| Crystal | Symmetry | Case | Functional | Result |
|---|---|---|---|---|
| Au1 Ba1 Pb1 Zn2 | I4mm | at the lattice parameters of BaAuZn<sub>2</sub>Ge | MACE-MPA-0 (machine-learned potential) | C<sub>44</sub> 4.30 GPa; Poisson's ratio from the Hill-averaged bulk and shear moduli 0.450; isotropic aggregate V<sub>P</sub> 3.245 km/s; transverse sound velocity v<sub>t</sub> of the polycrystalline aggregate 0.977 km/s; Debye temperature (elastic) 117.2 K |
| InGa5B2As8 | R3m | - | PET-OMat-S (machine-learned potential) | C<sub>44</sub> 35.54 GPa; Poisson's ratio from the Hill-averaged bulk and shear moduli 0.257; H<sub>V</sub> (empirical estimate) 5.767 GPa; isotropic aggregate V<sub>P</sub> 4.769 km/s; transverse sound velocity v<sub>t</sub> of the polycrystalline aggregate 2.729 km/s; Debye temperature (elastic) 322.4 K |
| La1 O6 Os1 Sb1 | P312 | - | optPBE-vdW | C<sub>44</sub> 55.47 GPa; maximum spin magnetic moment on a single atom 1.549 μB; Poisson's ratio from the Hill-averaged bulk and shear moduli 0.326; isotropic aggregate V<sub>P</sub> 5.257 km/s; transverse sound velocity v<sub>t</sub> of the polycrystalline aggregate 2.669 km/s; Debye temperature (elastic) 365.4 K |
| ordered Hg<sub>0.5</sub>Cd<sub>0.5</sub>Te | P6<sub>3</sub>mc | - | PET-OMAD-S (machine-learned potential) | C<sub>44</sub> 8.74 GPa; Poisson's ratio from the Hill-averaged bulk and shear moduli 0.379; isotropic aggregate V<sub>P</sub> 2.762 km/s; transverse sound velocity v<sub>t</sub> of the polycrystalline aggregate 1.219 km/s; Debye temperature (elastic) 125.9 K |
| Fe4 Mn1 Pd3 | P4/mmm | - | PET-OMat-S (machine-learned potential) | C<sub>44</sub> 135.5 GPa; Poisson's ratio from the Hill-averaged bulk and shear moduli 0.244; isotropic aggregate V<sub>P</sub> 5.693 km/s; transverse sound velocity v<sub>t</sub> of the polycrystalline aggregate 3.314 km/s; Debye temperature (elastic) 468.6 K |
| Al2 Co1 Cu1 Ru2 Ti2 | P-4m2 | - | PET-OMat-S (machine-learned potential) | C<sub>44</sub> 103.7 GPa; Poisson's ratio from the Hill-averaged bulk and shear moduli 0.306; isotropic aggregate V<sub>P</sub> 6.295 km/s; transverse sound velocity v<sub>t</sub> of the polycrystalline aggregate 3.330 km/s; Debye temperature (elastic) 464.8 K |
| Hg1 O6 Ta2 | P4<sub>2</sub>/mnm | - | MACE-MPA-0 (machine-learned potential) | C<sub>44</sub> 45.02 GPa; Poisson's ratio from the Hill-averaged bulk and shear moduli 0.336; isotropic aggregate V<sub>P</sub> 5.368 km/s; transverse sound velocity v<sub>t</sub> of the polycrystalline aggregate 2.667 km/s; Debye temperature (elastic) 377.2 K |
| Mg1 O6 Sr2 U1 | Fm-3m | - | r2SCAN | C<sub>44</sub> 59.94 GPa; Poisson's ratio from the Hill-averaged bulk and shear moduli 0.286; isotropic aggregate V<sub>P</sub> 5.659 km/s; transverse sound velocity v<sub>t</sub> of the polycrystalline aggregate 3.096 km/s; Debye temperature (elastic) 427.5 K |